Computed values

Compound  Space group  System  Method  Remark  Result
Fr2LaAgBr6  Fm-3m  Se substituting for Br, 1 in 18  DD-r2SCANH  -  calculated largest Eg near the Fermi energy 3.362 eV; calculated HOMO-LUMO energy gap ΔEHL 1.999 eV; cell spin magnetic moment 1 Bohr magnetons; largest atomic spin magnetic moment 0.414 Bohr magnetons
Al₇Ni₅Rh₂  No. 10  neutral point defect V_{Al} (site 2 of 4), 28-atom cell, from the pure elements  LDA  doubtful: it includes the strain energy of another functional's geometry  formation energy E_f 2.96 eV